Formula, Case, Functional, Remark, "Defect formation energy at the lowest-energy site, q = +1 [eV]", "Formation energy at the energetically preferred site for net charge -1, taking only the hydride form for the -1 state [eV]"
"hydrogen interstitial (H_i) in low-density amorphous InGaZnO4, density 4.75 g/cc", "168-atom sample no. 8, Fermi level at the conduction band minimum, against ½H2", HSE06 (relaxed in HSE06), a learned potential made the glass; not checked against measurements, -1.30, 0.23